Simulation summary

crystal, space group, case, functional, remark, result
amorphous Ga-Zn-O with Ga:Zn = 1:1, -, "O atom (bonded to 1 Ga and 2 Zn; 3.32 Å from the defect) at an O vacancy holding one H (charge -1; as H on metal; the missing O was bonded to 1 Ga and 3 Zn; nearest metals Ga at 1.8 Å, Zn at 2.6 Å, Zn at 2.6 Å, Zn at 2.7 Å and Ga at 2.8 Å)", HSE06 on r2SCAN geometries, such values missed their lab check; a learned potential made the glass; metals trap two of the electrons; includes a lasting rearrangement of the glass, ¹⁷O NMR quadrupolar coupling parameter C_Q 5.06 MHz
a-In–Ga–Zn–O with cation ratio In:Ga:Zn = 2:3:1, -, "Ga atom (bonded to 4 O at 1.82 to 1.85 Å), pristine structure from quench run 5", r²SCAN, such values missed their lab check; a learned potential made the glass, C_Q (e²qQ/h) of ⁷¹Ga 10.8 MHz; asymmetry parameter of the nuclear quadrupole interaction 0.74
amorphous In-Ga-O with In:Ga = 1:5, -, "O atom (bonded to 3 Ga; 3.26 Å from the defect) at an O vacancy with two H 4.2 and 7.2 Å away (charge +2; as one H on metal and a hydroxyl; the missing O was bonded to 3 Ga; the metals nearest to the vacant site are Ga at 1.9 Å, Ga at 2.2 Å, Ga at 2.3 Å, Ga at 3.0 Å and Ga at 3.0 Å)", LAK on r2SCAN geometries, such values missed their lab check; a learned potential made the glass, ¹⁷O NMR quadrupolar coupling parameter C_Q 5.02 MHz
RuO4 adsorbate on a bare β-Ga2O3(010) slab, -, molecularly adsorbed at 0.73 per nm², r2SCAN+rVV10, "the gap nearly closes, so it's sensitive to the cell and method; the surface is metastable, as it has a lower form", "adsorbate charge state from Bader charge analysis (net charge, electron gain negative) -0.55 e; change in vacuum level on adsorption 0.36 eV; absolute net spin population of the adsorbate from Hirshfeld analysis 0.67 μ_B"
ZrO2 in the tetragonal P42/nmc structure with La replacing 6.25% of the cations and Cl replacing 3.12% of the anions, -, "relaxed lattice parameters and positions (zero stress), one Zr30La2O62Cl2 SQS, no configurational averaging", HSE, "not checked against measurements; the tetragonal cell is distorted, and is tetragonal only on average", calculated bandgap (counting any defect levels) 5.33 eV
α-quartz SiO2, P3221, "C on O's site next to interstitial Na, charge 0, spin 1/2, about C1 symmetry, nucleus: O with 2 Si at 1.61 to 1.62 Å, 2.8 Å from the atom with the most spin", PBEsol on HSE06 geometries, -, ¹⁷O isotropic hyperfine coupling constant -8.96 MHz; electron–nuclear dipolar coupling constant T for ¹⁷O (A∥ = A_iso + 2T) -4.72 MHz; ¹⁷O C_Q -4.90 MHz; site spin magnetisation (Voronoi-cell integration) 0.029 electrons
cyclo[C(CCH)CCHCHCH] coadsorbed with 15.0 preadsorbed O atoms per nm² on Rh(211), -, slab cell with a surface area of 1.07 nm², rev-vdW-DF2, the surface itself rearranges; the search may have missed a lower arrangement of the layer, nearest surface Rh distance from adsorbate C 2.00 Å; longest C-C bond length in the adsorbate 1.50 Å
reaction Al(EtCp)(CH3)2* → Al(CH3)2* + (EtCp)* on Al/Ir-terminated IrAl(110), -, -, harmonic transition-state theory on RPBE//rev-vdW-DF2, "an adsorbate's ring lies on the surface, and has nearly left its metal", log10 of the forward rate coefficient in s⁻¹ at 200 °C 8.8; log10 of the forward rate coefficient in s⁻¹ at 300 °C 9.7; log10 of the forward rate coefficient in s⁻¹ at 400 °C 10.3